DFT (PBEsol) run on Mg2MoAs2F (space group P-6m2) finished: energy of formation = -0.9 eV per atom
DFT (PBE) run on ordered Sn0.5Si0.5O2 (space group #3) (remark: doubtful: it includes the strain energy of another functional's geometry) finished: energy of formation = -2.0 eV per atom
DFT (LDA) run on Al6Se7 (space group #11) finished: energy of formation = -0.7 eV per atom
MACE-MPA-0 (machine-learned potential) run on hexagonal Co2Ge (space group #194) finished: energy of formation = -0.1 eV per atom
WC run on Li4Ti2SnSiO10 (space group #115) (remark: doubtful: it includes the strain energy of another functional's geometry) finished: energy of formation = -2.5 eV per atom
PET-OMAD-S (machine-learned potential) run on Y6ScInN8 (space group #12) finished: energy of formation = -1.6 eV per atom
DFT (PBEsol) run on Co3PtGeSi3 (space group R3) (remark: doubtful: it includes the strain energy of another functional's geometry) finished: energy of formation = -0.5 eV per atom
DFT (PBEsol) run on GeSc2Se2Te2 (space group I-4m2) finished: energy of formation = -1.0 eV per atom
MACE-MPA-0 (machine-learned potential) run on Zn4VN4 (space group #215) finished: energy of formation = 0.0 eV per atom
DFT (PBE) run on Ba2AlNbO6 (space group #123) finished: energy of formation = -2.9 eV per atom
DFT (PBE) run on defect chalcopyrite CdGa2Te4 (space group I-4) finished: energy of formation = -0.4 eV per atom
DFT (PBE) run on K2NiF4-type Ba2RuO4 (space group I4/mmm) finished: energy of formation = -2.0 eV per atom